[rev-vdW-DF2] atomic N adsorbed on Ru(0001) precovered with 4.9 C2H5 per nm², 1.02 nm² cell (remark: the layer has a lower arrangement that the search missed; the search may have missed a lower arrangement of the layer): minimum adsorbate–surface N–Ru distance = 1.88 Å
[PBEsol] W (Im-3m), randomly distributed Ir_W substitutional defects, N_defects/N_sites = 12.0/100: atomic RMSD from ideal lattice sites = 0.08 Å, ε_max, largest principal strain against the volume-matched perfect crystal, in any cell, ±2 pp = 0.3 %
[PBEsol on HSE06 geometries] monoclinic O₂Zr, Cr_{Zr}, charge -1, spin 3/2, about C1 symmetry, nucleus: Cr with 6 O at 1.93 to 2.23 Å, part of the defect and with the most spin (remark: transition-metal guests' couplings missed their lab check; the orbital term is left out, and may be large): Fermi contact hyperfine coupling of ⁵³Cr = 28.4 MHz, anisotropic hyperfine constant b of ⁵³Cr (A∥ = a + 2b) = -1.31 MHz
[LAK on r²SCAN geometries] amorphous Ga-Zn oxide (Ga:Zn = 2:1), O atom (bonded to 2 Ga and 1 Zn; 2.75 Å from the defect) at interstitial H (charge -1; as H on metal; nearest metals Ga at 1.7 Å, Zn at 1.8 Å, Ga at 2.2 Å, Zn at 3.0 Å and Ga at 3.1 Å) (remark: such values missed their lab check; a learned potential made the glass; usually not the lowest form at this charge): C_Q (e²qQ/h) of ¹⁷O = 3.36 MHz
[RPBE//r²SCAN+rVV10] bare (0001) surface of β-Si₃N₄, etch step PF3(g) → F (on 1 Si) + PF2 (on 1 N and 1 Si) (PF3 breaking its P-F bond), cell area 1.50 nm² (remark: not checked against measurements; the surface is metastable, as it has a lower form): energy of the product state with respect to the non-interacting reactants = -3.40 eV
[optB88-vdW//rev-vdW-DF2] Cl transfer to the surface (AlCl₃* → AlCl₂* + Cl*) on the Al-terminated Al₃Ta(110) slab with a preadsorbed Br layer of 7.2 atoms nm⁻², supercell area of 1.4 nm² (remark: the same calculation in rev-vdW-DF2 missed its lab check on clean surfaces' barriers; the layer has a lower arrangement that the search missed; the surface itself rearranges; may include a further rebuilding of the surface; it binds differently on the clean surface): change in apparent activation energy relative to the clean surface, both measured from the gas phase = 1.48 eV
[PW6B95-D3(BJ)//ωB97X-D3(BJ)] reactant complex (RC) of the oxidative addition RhH(CO)₃(g) + N₂H₄(g) → RhH(NH₂)₂(CO)₃(g), spin singlet (remark: not checked against measurements): ΔH(298 K) relative to separated reactants = -37.3 kJ/mol
[LAK on r²SCAN geometries] amorphous Ga2O3, Ga atom (bonded to 5 O at 1.87 to 2.06 Å), defect-free, quenched sample 7 (remark: such values missed their lab check; a learned potential made the glass): nuclear quadrupole coupling constant C_Q of ⁷¹Ga = -20.2 MHz
[r2SCAN] amorphous phase of In-Ga-Zn-O with 1:3:6 cation stoichiometry, defects: none (remark: such values missed their lab check; a learned potential made the glass): ¹⁷O C_Q magnitude averaged over sites and over 8 quenched models = 3.58 MHz, ¹⁷O NMR quadrupolar coupling C_Q (mean absolute value, minimum over 8 melt-quench models) = 3.25 MHz, average absolute oxygen-17 quadrupole coupling constant C_Q (largest of 8 quenched samples) = 3.85 MHz, 1σ scatter of the mean quadrupole coupling constant magnitude C_Q of ¹⁷O over 8 quenched samples = 0.21 MHz, mean size of the quadrupole coupling C_Q of ⁶⁷Zn, mean over 8 quenched samples = 22.3 MHz, lowest average absolute ⁶⁷Zn quadrupole coupling constant C_Q of 8 quenched models = 20.5 MHz
[ωB97X-D3(BJ)] saddle point for the gas-phase RuOF₄ + Al(CH₃)₂Cl → RuOClF₃ + Al(CH₃)₂F ligand-exchange reaction, 2-step reaction in the singlet state, step 2: length of the Ru–F bond that is cleaved in the reaction = 2.15 Å, Mayer bond order of the reaction's scissile Ru–F bond = 0.36, length of the Al–Cl bond that is cleaved in the reaction = 2.87 Å, Mayer bond order of the reaction's scissile Al–Cl bond = 0.17, r_Ru–Cl (bond formed during the reaction) = 2.29 Å, Ru-Cl MBO (bond formed on reaction) = 0.97
[TASK on r²SCAN geometries] anatase TiO₂ (I41/amd) containing 4.6×10²⁰ cm⁻³ substitutional Sb on Ti sites (1.56% site fraction), neutral dopants on a regular lattice, r2SCAN cell of the dopant-free crystal, SOC off (remark: not checked against measurements): number of delocalised electrons contributed per dopant = 1
[r²SCAN with semicore states] amorphous In-Ga-O with In:Ga = 1:2, Ga atom (bonded to 4 O at 1.81 to 1.87 Å), undefected host, quenched structure no. 7 (remark: such values missed their lab check; a learned potential made the glass): nuclear quadrupole coupling constant C_Q of ⁷¹Ga = -16.6 MHz